Calculated properties

Q: What does r2SCAN+rVV10 shifted to the HSE06 gap give for CdGa2Br2Cl2 (space group No. 12)?
A: The long-wavelength limit of the optical refractive index n∞ is 2.16, the ε_inf is 4.68, the refractive index at 589 nm is 2.27, the optical birefringence (λ → ∞) is 0.082, the 589 nm birefringence is 0.106 and the reciprocal dispersive power is 14.

Task: estimate the r2SCAN+rVV10 shifted to the HSE06 gap result for C10H11ClN2OS (space group No. 2).
Answer: long-wavelength limit of the optical refractive index n∞ 1.77, ε_inf 3.13, refractive index at 589 nm 1.81, optical birefringence (λ → ∞) 0.172, 589 nm birefringence 0.189 and reciprocal dispersive power 24

Q: What does r2SCAN shifted to the HSE06 gap give for cesium orthoborate (space group No. 55)?
A: The long-wavelength limit of the optical refractive index n∞ is 1.72, the ε_inf is 2.97, the refractive index at 589 nm is 1.75, the optical birefringence (λ → ∞) is 0.011, the 589 nm birefringence is 0.013 and the reciprocal dispersive power is 37.

Task: estimate the r2SCAN+rVV10 shifted to the HSE06 gap result for C10H6N2O4S (space group No. 2).
Answer: long-wavelength limit of the optical refractive index n∞ 1.98, ε_inf 3.93, refractive index at 589 nm 2.14, optical birefringence (λ → ∞) 0.796, 589 nm birefringence 1.041 and direct absorption edge (α = 1 μm⁻¹) 2.52 eV

Q: What does r2SCAN+rVV10 shifted to the HSE06 gap give for PbBiBS4 (space group No. 4)?
A: The long-wavelength limit of the optical refractive index n∞ is 2.81, the ε_inf is 7.91, the refractive index at 589 nm is 3.10, the optical birefringence (λ → ∞) is 0.338, the 589 nm birefringence is 0.498 and the reciprocal dispersive power is 7.4.

Task: estimate the r2SCAN+rVV10 shifted to the HSE06 gap result for potassium indium chloride (K4InCl5) (space group No. 12).
Answer: long-wavelength limit of the optical refractive index n∞ 1.69, ε_inf 2.86, refractive index at 589 nm 1.73, optical birefringence (λ → ∞) 0.003, 589 nm birefringence 0.002 and reciprocal dispersive power 24

Task: estimate the r2SCAN+rVV10 shifted to the HSE06 gap result for rubidium potassium sodium bromide (Rb3KNa2Br6) (space group No. 12).
Answer: long-wavelength limit of the optical refractive index n∞ 1.64, ε_inf 2.67, refractive index at 589 nm 1.66, optical birefringence (λ → ∞) 0.004, 589 nm birefringence 0.005 and reciprocal dispersive power 37

Q: What does r2SCAN shifted to the HSE06 gap give for sodium bichromate (space group No. 2)?
A: The long-wavelength limit of the optical refractive index n∞ is 1.96, the ε_inf is 3.83, the refractive index at 589 nm is 2.03, the optical birefringence (λ → ∞) is 0.123, the 589 nm birefringence is 0.131 and the reciprocal dispersive power is 17.

Q: What does r2SCAN+rVV10 shifted to the HSE06 gap give for CsLi2(NH2)3 (space group No. 63)?
A: The long-wavelength limit of the optical refractive index n∞ is 1.66, the ε_inf is 2.76, the refractive index at 589 nm is 1.69, the optical birefringence (λ → ∞) is 0.052, the 589 nm birefringence is 0.072 and the reciprocal dispersive power is 32.

Task: estimate the r2SCAN shifted to the HSE06 gap result for CaGeS2 (space group No. 31).
Answer: long-wavelength limit of the optical refractive index n∞ 3.04, ε_inf 9.22, refractive index at 589 nm 3.38, optical birefringence (λ → ∞) 0.382, 589 nm birefringence 0.782 and direct absorption edge (α = 1 μm⁻¹) 1.59 eV

Q: What does r2SCAN+rVV10 shifted to the HSE06 gap give for NaInSn2Br8 (space group P2/m)?
A: The long-wavelength limit of the optical refractive index n∞ is 2.18, the ε_inf is 4.76, the refractive index at 589 nm is 2.38, the optical birefringence (λ → ∞) is 0.048, the 589 nm birefringence is 0.118 and the direct absorption edge (α = 1 μm⁻¹) is 2.42 eV.

Task: estimate the r2SCAN shifted to the HSE06 gap result for Ag2P2O7 (space group No. 15).
Answer: long-wavelength limit of the optical refractive index n∞ 2.21, ε_inf 4.90, refractive index at 589 nm 3.60, optical birefringence (λ → ∞) 0.390, 589 nm birefringence 1.714 and direct absorption edge (α = 1 μm⁻¹) 2.08 eV

Task: estimate the r2SCAN+rVV10 shifted to the HSE06 gap result for indium gallium bromide (In2GaBr3) (space group No. 71).
Answer: long-wavelength limit of the optical refractive index n∞ 2.50, ε_inf 6.25, refractive index at 589 nm 2.80, optical birefringence (λ → ∞) 0.022, 589 nm birefringence 0.063 and direct absorption edge (α = 1 μm⁻¹) 1.68 eV

Q: What does r2SCAN+rVV10 shifted to the HSE06 gap give for Cm2Br5 (space group No. 11)?
A: The long-wavelength limit of the optical refractive index n∞ is 2.29, the ε_inf is 5.24, the refractive index at 589 nm is 2.41, the optical birefringence (λ → ∞) is 0.249, the 589 nm birefringence is 0.654 and the direct absorption edge (α = 1 μm⁻¹) is 1.74 eV.

Task: estimate the r2SCAN+rVV10 shifted to the HSE06 gap result for sodium erbium yttrium selenide (Na4Er3YSe8) (space group No. 166).
Answer: long-wavelength limit of the optical refractive index n∞ 2.36, ε_inf 5.57, refractive index at 589 nm 2.51, optical birefringence (λ → ∞) 0.127, 589 nm birefringence 0.173 and direct absorption edge (α = 1 μm⁻¹) 3.65 eV

Task: estimate the r2SCAN shifted to the HSE06 gap result for praseodymium neptunium oxide (PrNpO4) (space group No. 166).
Answer: long-wavelength limit of the optical refractive index n∞ 2.26, ε_inf 5.12, refractive index at 589 nm 2.39, optical birefringence (λ → ∞) 0.047, 589 nm birefringence 0.091 and direct absorption edge (α = 1 μm⁻¹) 2.62 eV